formula	system	theory	remark	result
O vacancy–F complex near the amorphous Al2O3/bixbyite In2O3(001) interface	0.1 Å into the a-Al2O3 from interface 1	HSE06	one site in one model	net spin moment (charge state +1) 0.00 μB; length of the F atom's shortest bond, to Al (charge state +1) 1.786 Å; intrinsic atomic orbital (IAO) charge of the F atom (charge state +1) -0.49 e
[InF5(H2O)]²⁻ anion in water	singlet octahedral complex	ωB97M-V/SMD//B3LYP-D4 with no outer waters	-	HOMO energy -11.161 eV; LUMO energy (may be a diffuse state) 0.462 eV; continuum solvation energy -920.4 kJ/mol; dipole moment (about the center of mass) 9.02 D